Simulation summary

## tetragonal ordered Mg0.5Zn0.5Se [P-4m2], substitutional hafnium on the magnesium site, chemically ordered alloy
r2SCAN+rVV10 with HSE06 band edges results
zero-phonon line (ZPL) for hole capture at q = +1: 1.99 eV
relaxation energy for hole capture in charge state +1: 0.39 eV
mean phonon energy E_ph for capture of a hole by the +1 charge state: 26 meV
lower-bound Huang-Rhys factor for capture of a hole by the defect with charge +1: 15.1
classical hole capture barrier from the configuration coordinate diagram (initial charge +1): 1.63 eV
300 K emission peak width (FWHM) for capture of a VBM hole by the +1 charge state: 0.35 eV

## cubic ordered Ga0.25Al0.75P [P-43m], substitutional arsenic on the aluminum site, chemically ordered alloy
DD-RSH-CAM results
ZPL (e⁻ capture at q = +2): 1.33 eV
Franck–Condon relaxation energy on electron trapping by the +2 charge state: 0.23 eV
average vibrational quantum for electron capture by a centre of charge +2: 42 meV
lower bound on the HR factor for electron capture at charge +2: 5.4
classical NMP barrier (e⁻ capture, initial charge state +2): 1.35 eV
PL band maximum ħω_max for radiative capture of a CBM electron in charge state +2: 1.11 eV

## orthorhombic silicon carbodiimide nitride (Si2CN4) [Aea2], substitutional lithium on the carbon site
r2SCAN with HSE06 band edges results
ZPL (e⁻ capture at q = +1): 2.91 eV
Franck–Condon relaxation energy on electron trapping by the +1 charge state: 1.46 eV
PL band width W(300 K) for electron capture by the +1 state: 0.85 eV

## monoclinic ordered Sc0.125Al0.875N [Cm], substitutional silver on the aluminum site, ordered alloy, Wyckoff position 2a, coordinated by 4 N at an average distance of 1.91 Å
HSE06 results
ZPL (e⁻ capture at q = -1): 3.10 eV
Franck–Condon relaxation energy on electron trapping by the -1 charge state: 0.56 eV
average vibrational quantum for electron capture by a centre of charge -1: 79 meV
lower bound on the HR factor for electron capture at charge -1: 7.1
classical NMP barrier (e⁻ capture, initial charge state -1): 2.91 eV
PL band maximum ħω_max for radiative capture of a CBM electron in charge state -1: 2.54 eV

## cubic ordered ZnSe0.25S0.75 [P-43m], substitutional hydrogen on the selenium site, chemically ordered alloy
r2SCAN with HSE06 band edges results
remark: this method missed its lab check on levels
zero-phonon line (ZPL) for hole capture at q = -1: 1.87 eV
relaxation energy for hole capture in charge state -1: 0.67 eV
mean phonon energy E_ph for capture of a hole by the -1 charge state: 35 meV
lower-bound Huang-Rhys factor for capture of a hole by the defect with charge -1: 19.0
classical hole capture barrier from the configuration coordinate diagram (initial charge -1): 0.54 eV
300 K emission peak width (FWHM) for capture of a VBM hole by the -1 charge state: 0.47 eV

## monoclinic ordered Ga0.125Al0.875N [Cm], substitutional gadolinium on the gallium site, chemically ordered alloy
HSE06 results
ZPL (e⁻ capture at q = +1): 4.98 eV
Franck–Condon relaxation energy on electron trapping by the +1 charge state: 0.75 eV
average vibrational quantum for electron capture by a centre of charge +1: 71 meV
lower bound on the HR factor for electron capture at charge +1: 10.5
classical NMP barrier (e⁻ capture, initial charge state +1): 6.00 eV
PL band maximum ħω_max for radiative capture of a CBM electron in charge state +1: 4.24 eV

## cubic ordered Mg0.125Zn0.875Se [F-43m], substitutional palladium on the magnesium site, chemically ordered alloy
r2SCAN with HSE06 band edges results
zero-phonon line (ZPL) for hole capture at q = -1: 1.55 eV
relaxation energy for hole capture in charge state -1: 0.21 eV
mean phonon energy E_ph for capture of a hole by the -1 charge state: 23 meV
lower-bound Huang-Rhys factor for capture of a hole by the defect with charge -1: 9.0
classical hole capture barrier from the configuration coordinate diagram (initial charge -1): 2.18 eV
300 K emission peak width (FWHM) for capture of a VBM hole by the -1 charge state: 0.25 eV

## zinc-blende BP [F-43m], Nb on B's site
HSE06 results
remark: a charge may not be stable
ZPL (e⁻ capture at q = +1): 1.35 eV